crystal	case	functional	remark	result
magnesium impurity at the CSL Σ5 (310)[001] symmetric tilt boundary in fcc iridium	area per solute atom of 0.94 nm²	GGA-PBEsol	only its sign in r2SCAN was checked against measurements	Rice-Wang embrittlement energy per solute atom, signed negative for embrittlers and positive for cohesion enhancers, solute at its lowest-energy site on either fracture surface -1.12 eV
Al segregated to the coincidence interface between Ru(0001) and N-terminated TaN(0001) in the WC structure	one solute atom per 1.01 nm², with TaN strained 2.2% and 2.2% to fit a 16:13 surface-cell match at 13.9° rotation	r2SCAN meta-GGA	this method missed its lab check; an idealized interface, with no sites tried inside the TaN; the fracture surfaces are metastable	Rice-Wang change in work of separation per solute atom, solute on the TaN fracture surface (negative if embrittling) -0.29 eV; change in work of separation per unit area, solute on the TaN fracture surface -0.05 J m⁻²
As at the Σ5 (210)[001] symmetric tilt grain boundary in bcc Mo	one solute atom per 0.89 nm²	r2SCAN meta-GGA	only its sign was checked against measurements	Rice-Wang embrittlement energy per solute atom, signed negative for embrittlers and positive for cohesion enhancers, solute at its lowest-energy site on either fracture surface -1.90 eV; ΔW_sep (solute at its lowest-energy fracture-surface site) -0.34 J m⁻²
Mg at the coincidence interface of Ir(111) with Ta-terminated WC-type TaN(0001)	one solute atom per 1.02 nm², matched at 16:13 surface cells, rotated by 13.9°, TaN strained by 2.7% and 2.7%	GGA-PBEsol	the same calculation in r2SCAN missed its lab check; an idealized interface, with no sites tried inside the TaN; the conductor would break within itself first	Rice-Wang change in work of separation per solute atom, solute on the Ir fracture surface (negative if embrittling) -0.83 eV
Cr at the coincidence interface of Mo(110) with bcc Ta(110)	one solute atom per 0.63 nm², matched at 9:8 surface cells, rotated by 19.5°, Ta strained by 1.1% and 1.1%	GGA-PBEsol	the same calculation in r2SCAN missed its lab check; an idealized interface, with no sites tried inside the Ta; an atom of the conductor has entered the other material	Rice-Wang change in work of separation per solute atom, solute on the Mo fracture surface (negative if embrittling) 0.14 eV
interstitial F at the metastable form of the coincidence interface of C54 TiSi2(001) with N-terminated TiN(111)	one solute atom per 1.38 nm², matched at 7:19 surface cells, rotated by 4.2°, TiN strained by -3.1% and -3.6%, with a the shortest axis and c the longest	r2SCAN meta-GGA	this method missed its lab check; an idealized interface, with no sites tried inside the TiN; the clean interface may be only metastable; the fracture surfaces are metastable; the host has moments that may be an artifact; the conductor would break within itself first	Rice-Wang change in work of separation per solute atom, solute on the TiSi2 fracture surface (negative if embrittling) -2.82 eV; change in work of separation per unit area, solute on the TiSi2 fracture surface -0.33 J m⁻²
Ge at the Σ9 (114)[1-10] symmetric tilt grain boundary in fcc Rh	one solute atom per 1.23 nm²	r2SCAN meta-GGA	only its sign was checked against measurements; the host has moments that may be an artifact; the fracture surfaces are metastable	change in Griffith work of interfacial separation per solute atom (Rice-Wang, negative if embrittling), solute kept at the site where cleavage finds it -1.07 eV; ΔW_sep (solute at its as-cleaved surface site) -0.14 J m⁻²
Ru substituting for Si at the coincidence interface of Si-terminated CoSi2(111) with Ta-terminated WC-type TaN(0001)	one solute atom per 0.86 nm², matched at 7:12 surface cells, rotated by 10.9°, TaN strained by -2.2% and -2.2%	r2SCAN meta-GGA	this method missed its lab check; an idealized interface, with no sites tried inside the TaN; may depend strongly on the coverage; the conductor would break within itself first	Rice-Wang change in work of separation per solute atom, solute on the CoSi2 fracture surface (negative if embrittling) 0.16 eV; change in work of separation per unit area, solute on the CoSi2 fracture surface 0.03 J m⁻²
H interstitial at the coincidence-site-lattice interface between Al3Sc(111) and O-terminated α-SiO2(0001) (quartz)	one solute atom per 0.87 nm², with SiO2 strained 1.7% and 1.7% to fit a 3:4 surface-cell match at 30° rotation	RPBE	the same calculation in r2SCAN missed its lab check; an idealized interface, with no sites tried inside the SiO2; the partner has distorted; a lower structure may exist; on the faces it's nearly two separate defects; the conductor would break within itself first; the fracture surfaces are metastable; the bare oxygen-rich face may have a lower form	Rice-Wang change in work of separation per solute atom, solute on the Al3Sc fracture surface (negative if embrittling) -0.24 eV
Ti substituting for Al at the coincidence interface of Al3Sc(111) with N-terminated wurtzite AlN(000-1)	one solute atom per 1.16 nm², with AlN strained 3.2% and 3.2% to fit a 4:13 surface-cell match at 13.9° rotation	RPBE	the same calculation in r2SCAN missed its lab check; an idealized interface, with no sites tried inside the AlN; the conductor would break within itself first; the fracture surfaces are metastable	Rice-Wang change in work of separation per solute atom, solute on the Al3Sc fracture surface (negative if embrittling) 0.54 eV
Hf at the coincidence interface of Cu(111) with O-terminated α-quartz SiO2(0001)	one solute atom per 0.66 nm², matched at 4:1 surface cells, rotated by 0°, SiO2 strained by 2.8% and 2.8%	GGA-PBEsol	the same calculation in r2SCAN missed its lab check; an idealized interface, with no sites tried inside the SiO2; may depend strongly on the coverage; the conductor would break within itself first; the bare oxygen-rich face may have a lower form	Rice-Wang change in work of separation per solute atom, solute on the Cu fracture surface (negative if embrittling) 3.50 eV